First-principles data

rhombohedral VF$_3$ (space group R-3c) by GGA-PBE → mass density 3.30 g/cc, E$_{compound}$ − E$_{competing}$ phases -129 meV atom⁻¹, cohesive energy 5.09 eV per atom, Fermi-level density of states 0.76 per eV per atom [measured: density = 3.363 g/cm³ (hexagonal), cohesive energy = 5.09 eV per atom (heats of formation)]
monoclinic Mn$_4$Pd$_9$O$_{26}$ (space group C2/m) by r²SCAN+U → mass density 6.48 g/cc, E$_{compound}$ − E$_{competing}$ phases 24 meV atom⁻¹
monoclinic NaCaSiO$_3$(OH) (space group P2$_1$) by r²SCAN → mass density 2.80 g/cc, E$_{compound}$ − E$_{competing}$ phases -9 meV atom⁻¹, cohesive energy 5.32 eV per atom
tetragonal TlAgF$_4$ (space group I4/mcm) by r²SCAN → mass density 7.57 g/cc, cohesive energy 3.14 eV per atom, Fermi-level density of states 0.13 per eV per atom
Cs3RbSi4 (space group Cc) by r²SCAN → mass density 3.21 g/cc, E$_{compound}$ − E$_{competing}$ phases 11 meV atom⁻¹, cohesive energy 2.83 eV per atom
tetragonal TiNi$_6$Si (space group P4/mmm) by r²SCAN → mass density 8.16 g/cc, E$_{compound}$ − E$_{competing}$ phases 25 meV atom⁻¹, cohesive energy 5.08 eV per atom, Fermi-level density of states 0.33 per eV per atom
orthorhombic LiAgO (space group Cmme) by r²SCAN → mass density 5.92 g/cc, cohesive energy 3.48 eV per atom
trigonal Na$_3$ScBr$_6$ (space group P-31c) by r²SCAN → mass density 3.29 g/cc, E$_{compound}$ − E$_{competing}$ phases 6 meV atom⁻¹, cohesive energy 3.39 eV per atom
tetragonal Sr$_4$PS$_2$Cl (space group I4/mmm) by r²SCAN → mass density 3.51 g/cc, cohesive energy 4.42 eV per atom
hexagonal Hf$_2$Fe$_3$Co$_3$B$_4$ (space group P6/mmm), without spin polarization by r²SCAN → mass density 10.20 g/cc, cohesive energy 5.82 eV per atom, Fermi-level density of states 0.86 per eV per atom
monoclinic SbF$_5$ (space group P2$_1$) by r²SCAN+U → mass density 3.66 g/cc
rocksalt SrS (space group Fm-3m) by r²SCAN → mass density 3.60 g/cc, E$_{compound}$ − E$_{competing}$ phases -381 meV atom⁻¹, cohesive energy 4.84 eV per atom [measured: density = 3.7 g/cm³ (NaCl type), cohesive energy = 218.4 kcal/mol (experimental atomization energy per formula unit)]
tetragonal CuAuI$_4$ (space group P4$_2$/mcm) by r²SCAN+rVV10 → mass density 5.63 g/cc, cohesive energy 2.31 eV per atom
Tc2MnB3 (space group Pnma) by r²SCAN → mass density 8.28 g/cc, E$_{compound}$ − E$_{competing}$ phases 20 meV atom⁻¹, cohesive energy 6.13 eV per atom, Fermi-level density of states 0.54 per eV per atom
cubic SmCd$_3$ (space group Fm-3m) by r²SCAN → mass density 8.71 g/cc, E$_{compound}$ − E$_{competing}$ phases -2 meV atom⁻¹, Fermi-level density of states 0.32 per eV per atom
L10 NiPd (space group P4/mmm) by GGA-PBE → mass density 10.34 g/cc, E$_{compound}$ − E$_{competing}$ phases 30 meV atom⁻¹, cohesive energy 4.20 eV per atom, Fermi-level density of states 1.74 per eV per atom